single CH-for-S substitution in freestanding 1L GaS by rev-vdW-DF2 (remark: such values missed their lab check) => (0/1+) thermodynamic transition level above the valence band edge 0.07 eV, (0/1+) thermodynamic transition level below the conduction band edge 2.36 eV, (+1/0) charge transition level relative to the vacuum level -6.38 eV, (1−/0) thermodynamic transition level above the valence band edge 0.60 eV, (1−/0) thermodynamic transition level below the conduction band edge 1.83 eV, (0/-1) charge transition level relative to the vacuum level -5.84 eV
trigonal ditungsten carbide (W2C) (P-31m, no. 162), Au diffusing by the vacancy mechanism, substitutional on the W site, paired with V_W by RPBE on r2SCAN geometries (remark: not checked against measurements) => solute–vacancy binding energy (positive = attractive) 0.62 eV
SiHCl2 adsorbed on Si-terminated TaSi2(10-12) precovered with 7.9 CH3O per nm², 1.53 nm² cell by rev-vdW-DF2 (remark: the surface itself rearranges; the layer rearranges into a lower form than its reference; the layer has a lower arrangement that the search missed; the search may have missed a lower arrangement of the layer; may include a further rebuilding of the surface) => net QTAIM charge on the adsorbate -0.79 e, adsorption-induced work function change 0.19 eV, harmonic ν_max of the adsorbate 1712 cm⁻¹
amorphous In-Ga-O with In:Ga = 1:5, O atom (bonded to 1 In and 2 Ga; 2.31 Å from the defect) at an O vacancy holding two H (charge 0; as two H on metals; the missing O was bonded to 1 In and 2 Ga; nearest metals Ga at 2.0 Å, In at 2.0 Å, Ga at 2.4 Å, Ga at 3.0 Å and Ga at 3.2 Å) by HSE06 on r2SCAN geometries (remark: such values missed their lab check; a learned potential made the glass) => NQCC C_Q for ¹⁷O 5.38 MHz
rearranged form of bare monoclinic HfO2(001), then modified (O replaced by 2 F: 0.9 per nm²), recoil ejection of Hf from the surface, kick along the outward normal to the Hf atom, which has 5 Hf-O and 1 Hf-F bonds to the surface and lies 1.20 Å below the highest atom, 1.06 nm² cell at 0 K, one trajectory after a recoil of 18.36 eV, the departing fragment being the kicked atoms with any ligands that hung on them, less any that have broken away by r2SCAN molecular dynamics => retarding force on the leaving fragment at 115.26 fs 3.93 eV/Å, retarding force on the leaving fragment at 145.26 fs 0.98 eV/Å, retarding force on the leaving fragment at 180.13 fs 1.51 eV/Å, retarding force on the leaving fragment at 219.9 fs 1.12 eV/Å
hexagonal molybdenum phosphide (MoP) (P-6m2, no. 187), point defect Na_Mo, chemical-potential range limited by precipitation of the pure elements or by vacancies forming spontaneously, without other compounds as competing phases by optB86b-vdW on r2SCAN geometries (remark: not checked against measurements) => solution energy of Na under Mo-rich conditions, relative to bulk Na 2.51 eV, solution energy of Na under P-rich conditions, relative to bulk Na 1.14 eV
4H-silicon carbide (P6_3mc, no. 186), Sc dopant on a Si site adjacent to a vanadium dopant on a Si site, lowest formation energy configuration for each q by hybrid DFT (HSE06) (remark: not checked against measurements) => min eig(P_ij), elastic dipole tensor, q = +1, E_F − E_VBM = 0 (positive for expansion) 8.6 eV, intermediate principal value of the elastic dipole tensor (positive = expansive) for charge state +1, Fermi level at the VBM 17.8 eV, largest principal elastic dipole component, q = +1, Fermi level referenced to and set at the VBM (positive sign for lattice dilation) 20.8 eV
FE KNbO3 (tetragonal, P4mm, (001) orientation) contacted on both sides by VN(001) electrodes shorted together, 17 cation planes thick, ending in KO, rock-salt VN strained to fit the film, started as one domain, polarity named as it started by spin-polarized r2SCAN+rVV10 on geometries relaxed without spin (remark: the same calculation in HSE06 missed its lab check; the film split into two opposed domains, so its polarization and field are only means; carriers spilled into the film in r2SCAN+rVV10, so barriers and fields reflect a pinned band edge, not the interface; rough, as the potential in the film isn't linear) => n-type SBH (polarization away from the interface) -0.52 eV, Φ_n (P pointing toward the interface) -0.53 eV, φ_Bp at the interface where P points from the electrode into the film 2.45 eV, hole injection barrier at the electrode to which the polarization points 2.47 eV